Within r2SCAN, Ni2SiO4 (space group Fd-3m) (+0.8% equibiaxial strain in (110)) is found to have a lowest zone-center optical phonon frequency (negative if imaginary) of 163.8 cm-1.

As5P3 (space group P3m1) ([11-20] axis strained uniaxially by +2%) was studied in rVV10, where its lowest zone-center optical phonon frequency (negative if imaginary) equals 78.03 cm-1.

Within SevenNet-l3i5 (machine-learned potential), CdSiTeO6 (space group P312) is found to have a lowest zone-center optical phonon frequency (negative if imaginary) of 116.4 cm-1.

Within HSE06, VSiO2 (space group R-3m) (remark: doubtful: the run may have ended in a false, metastable or unconverged electronic or spin state) is found to have a lowest zone-center optical phonon frequency (negative if imaginary) of -453.1 cm-1.